DFT results

Within HISS, Sr2MnTeO6 (I4/m) (remark: not the ground state) is found to have a largest spin moment on one atom of 4.412 μB.
Within hybrid DFT (HSE06), Te substituting for S (site 3 of 3) in Cd5ZnS5Se (R3) (1 in 10) (remark: doubtful: it includes the strain energy of another functional's geometry) is found to have a substitution energy of 0.69 eV.
Within rVV10, a two-dimensional (2D) nanosheet of ordered SnSe1.5Te0.5 (Pmn2_1) (1 ML) is found to have a formation energy of -0.12 eV/atom.
Ga_Cu^{0} (next to 7 Cu, 4 Ga and 1 Ge) in copper gallium germanide (Cu4GaGe) (C2/m) (24-atom host supercell) was studied in hybrid DFT (HSE06), where its density of states within about 0.4 eV of the Fermi level equals 0.175 states/eV per atom.
La substituting for Sr (16-fold site) in Sr3Ag11 (C2/m) (1 in 6) was studied in hybrid DFT (HSE06), where its substitution energy equals -0.21 eV.
A (001) film of Ba2Sr2Zn (about 13 Å thick (on the ordered crystal's own axes), with Eu for the outermost Sr) was studied in HSE12s, where its calculated band gap equals 0.00 eV.
The (110) surface of TaNiAl2 (P4/mmm) (10.0 Å film) was studied in vdW-DF-C09 (remark: doubtful: it includes the strain energy of another functional's geometry), where its surface energy equals 2.32 J/m2.
PdAu3In (Cmcm) was studied in MACE-MPA-0 (machine-learned potential), where its lowest optical phonon at the zone centre (negative if imaginary) equals 36.58 cm⁻¹.
Within HSE03, the (110) facet of AgBiSF2 (Cmcm) (film thickness 11.0 Å) is found to have an ionization energy of 6.61 eV.
The (11-20) facet of vanadium gallium oxide (VGaO2) (R-3m) (film thickness 6.9 Å) was studied in DFT (r2SCAN), where its mean distance to the nearest neighbour equals 1.937 Å, its distance between the film's outermost nuclei equals 5.734 Å and its shortest distance between two atoms equals 1.838 Å.
V_Pt^{0} (11-fold site) in platinum tin phosphide (Pt5SnP) (P4/mmm) (28-atom host supercell) was studied in hybrid DFT (HSE06), where its density of states within about 0.4 eV of the Fermi level equals 0.281 states/eV per atom.
Within HISS, the (11-20) facet of InBP2 (R3m) (film thickness 3.6 Å) (remark: doubtful: this k-mesh is coarse for a metal) is found to have an electron affinity of 4.08 eV.
HfTiMoC2N (Imm2) was studied in optB88-vdW (remark: doubtful: it includes the strain energy of another functional's geometry), where its energy of mixing from Hf2MoC2N and Ti2MoC2N in the Imm2 structure equals 2.357 meV/atom.
Ti_Ta in zirconium tantalum molybdenum carbide (Zr2TaMoC4) (P1) (1 out of 4) was studied in BLYP (remark: doubtful: the cells may differ in a second way, such as a distortion that only some of them made, so their differences needn't come from the stated change), where its density of states within about 0.4 eV of the Fermi level equals 0.348 states/eV per atom.
SrAg2Zn intermetallic (R3m) was studied in DFT (LDA), where its density of states within about 0.4 eV of the Fermi level equals 0.429 states/eV per atom.
Within TASK, the (10-10) surface of α-UO3 (P-3m1) (19.5 Å film) is found to have an electron affinity of 5.36 eV.
A neutral Cu-on-Se antisite in Sr2Cu2SSeF2 (P4mm) (32-atom cell) was studied in hybrid DFT (HSE06) (remark: doubtful), where its calculated widest gap near the Fermi level equals 1.460 eV and its net spin moment of the cell equals 1 μB.
Ra2AsI (R-3m) was studied in DFT (PBEsol), where its calculated band gap equals 1.14 eV.
Within DFT (PBEsol), KNaCu2Te2 (P-3m1) (remark: without LO-TO splitting) is found to have a highest zone-center phonon frequency of 193 cm-1.
Na_Ta in tantalum sulfide (TaS2) (R-3m) (1 out of 8) was studied in r2SCAN+D3(BJ)-ATM+SOC, where its density of states within about 0.4 eV of the Fermi level equals 0.365 states/eV per atom.
Within DFT (PBEsol), indium gallium arsenide (InGa2As3) (P-4m2) is found to have a calculated gap between filled and empty levels of 0.000 eV.
Within BEEF-vdW, the (100) facet of Hf2CuGa2 intermetallic (P4/mbm) (film thickness 6.3 Å) is found to have a work function of 3.99 eV.
Within GAM, francium selenide (Fr2Se) (Fm-3m) is found to have a lowest optical phonon at the zone centre (negative if imaginary) of 42.54 cm⁻¹ and a birefringence (extraordinary less ordinary index) of 0.000.
Within DFT (PBEsol), Pb_In in lithium silver indium chloride (Li2AgInCl6) (R3) (1 out of 4) (remark: doubtful) is found to have a net spin moment of the cell of 0.360 μB and a largest spin moment on one atom of 0.037 μB.